Calculated properties

PET-OMat-S (machine-learned potential) run on Cd5ZnS2Te4 (Cm, #8) finished: modulus of rigidity (Hill average) = 15.73 GPa, Young's modulus E in the Hill approximation = 41.77 GPa, νH = 0.328, polycrystalline longitudinal elastic wave velocity vl = 3.408 km s⁻¹, shear sound speed (polycrystalline) = 1.726 km s⁻¹, elastic-constant Debye temperature TD = 182.4 K
MACE-MPA-0 (machine-learned potential) run on Sr3Cu2Zn2Sb4 (P-3m1, #164) finished: C44 = 18.56 GPa, νH = 0.277
r2SCAN+D3(BJ) run on In4Ga2Te3Se3 (P3m1), +2.4% biaxial strain in the (0001) plane finished: total energy per atom referenced to zero strain = 8.476 meV/atom, mean in-plane stress σ∥ (positive = tensile) = 1.801 GPa
PET-OMAD-S (machine-learned potential) run on In6AlP5Sb2 (R3m, #160) finished: average volume per atom = 27.0 Å³ per atom
DFT-PBEsol run on Ba4NiAgO8 (Cmmm, #65), uniaxial strain ε = +2% along [100] finished: average volume per atom = 15.1 Å³ per atom
DFT-PBEsol run on Mn7Pd9 (I4/mmm, #139), +2.4% equibiaxial strain in (110) (remark: not the ground state) finished: lattice strain Δd/d0 of the (110) planes = -2.130 %
SG4 run on TaSiNi12Ga2 (I4/mmm, #139) finished: average DOS within approximately ±0.4 eV of the Fermi level = 0.764 states/eV per atom
DFT-PBEsol run on CdSn2ZnO4 (Cmmm) finished: average volume per atom = 14.1 Å³ per atom